First-principles data

The (100) surface of Zn2NCl in Pna21 (9.1 Å film) was studied in DFT-PBE, where its conduction band minimum below the vacuum level equals 3.8 eV.
Within DFT-PBEsol, a neutral Cl vacancy in a sheet of Cu2WP2Cl2 (28-atom cell) (remark: doubtful) is found to have a conduction band minimum below the vacuum level of 4.6 eV.
Within PBE+U+D3(BJ), the (110) surface of Cu4OS in P-43m (6.4 Å film) is found to have a conduction band minimum below the vacuum level of 4.2 eV.
Within DFT (LDA), the (110) surface of cubic K3Sb in Fm-3m (11.6 Å film) is found to have a conduction band minimum below the vacuum level of 2.5 eV. As measured, K3Sb (cubic, Fm-3m) has an electron affinity of 0.9 eV (p-type).
Within HSE03, a sheet of GeSb2S2Te2 in R3m (1 layer) (remark: doubtful) is found to have a conduction band minimum below the vacuum level of 5.5 eV.
a zirconia(100) slab in Pca21, No. 29 (film thickness 5.2 Å) was studied in DFT-r2SCAN, where its conduction band minimum below the vacuum level equals 3.4 eV. Measurements on ZrO2 (phase not stated) find an electron affinity of 2.07 eV.
The (100) surface of anatase HfO2 in I41/amd (6.0 Å film) was studied in DFT-r2SCAN, where its conduction band minimum below the vacuum level equals 2.1 eV. Experiment gives HfO2 (phase not stated) an electron affinity of 2.7 eV.
Within rev-vdW-DF2, an alpha-LiSiNO(100) slab (film thickness 10.4 Å) is found to have a conduction band minimum below the vacuum level of 2.7 eV.
a Hg2ZnSeTe2(100) slab in I-4m2, No. 119 (film thickness 6.7 Å) was studied in DFT (LDA), where its conduction band minimum below the vacuum level equals 4.3 eV.
a barium zinc fluoride(110) slab in Cmc21, No. 36 (film thickness 12.1 Å) was studied in PBE0@PBE, where its conduction band minimum below the vacuum level equals 0.8 eV.
Within PBE+D3(BJ), a Rb4HCl3(110) slab in P4/mmm, No. 123 (film thickness 6.5 Å) is found to have a conduction band minimum below the vacuum level of 0.8 eV.
a tetragonal potassium bifluoride(100) slab (film thickness 14.0 Å) was studied in DFT (LDA), where its conduction band minimum below the vacuum level equals 1.7 eV.
an InScO3(001) slab in C2/m, No. 12 (film thickness 13.1 Å) was studied in DFT-PBEsol, where its conduction band minimum below the vacuum level equals 3.7 eV.
Within DFT-PBEsol, a sheet of HfSnPt2S8 is found to have a conduction band minimum below the vacuum level of 5.2 eV.
A (100) film of SnGeSiN4 (thickness t ≈ 14 Å (ordered-cell indices), Pb substitution at the outermost Sn sites) was studied in DFT-PBE, where its conduction band minimum below the vacuum level equals 5.1 eV.
Within BLYP, an ordered In0.5Al0.5N(110) slab in I-42d, No. 122 (film thickness 9.9 Å) is found to have a conduction band minimum below the vacuum level of 3.9 eV.
Within DFT-r2SCAN, the (11-20) surface of YLuO3 in P3m1 (7.3 Å film) is found to have a conduction band minimum below the vacuum level of 1.4 eV.
a TlBiSeTe(11-20) slab in R3m, No. 160 (film thickness 6.6 Å) was studied in optB88-vdW, where its conduction band minimum below the vacuum level equals 4.2 eV.
Within DFT-PBE, a BaNCSCl(010) slab in P21/m, No. 11 (film thickness 4.6 Å) is found to have a conduction band minimum below the vacuum level of 2.1 eV.
A sheet of ordered Hf0.5Zr0.5SnN2Cl2 was studied in BLYP, where its conduction band minimum below the vacuum level equals 5.7 eV.
a CuPt-ordered GaP0.5As0.5(11-20) slab (film thickness 6.0 Å) was studied in WC, where its conduction band minimum below the vacuum level equals 4.9 eV.
Within HSE06@PBE, a sheet of WMoSe4 in Pmma (4 layers) is found to have a conduction band minimum below the vacuum level of 3.7 eV.
an ordered Hf0.5Zr0.5O2(010) slab in P21/m, No. 11 (film thickness 7.1 Å) was studied in DFT-HSE06, where its conduction band minimum below the vacuum level equals 1.7 eV.
A sheet of HfZrSe4 was studied in DFT-PBE, where its conduction band minimum below the vacuum level equals 5.1 eV.